amorphous SiO2 surface with an OH density of 4.1 nm⁻², reaction O-H* + RuCp2 → O-Ru(C5H5)* + CpH (RuCp2 = bis(cyclopentadienyl)ruthenium) at a full inhibitor layer of acetic acid (bound by AcOH + OH* → C2H3O2* + H2O; 3.4 per nm²), less one molecule per cell,, 1.45 nm² surface unit cell / rev-vdW-DF2//r²SCAN+rVV10 (remark: not checked against measurements; one patch of a glass that a learned potential made; the slab has a lower form) / transition-state energy (relative to the separated reactants): 1.64 eV / activation barrier (from the adsorbed state): 2.19 eV / shift of the transition-state energy by the inhibitor (inhibited less uninhibited surface, each at its best site): 1.00 eV / reaction energy (from the separated reactants to the adsorbed products): 0.66 eV / reaction energy (from the separated reactants to the separated products): 1.88 eV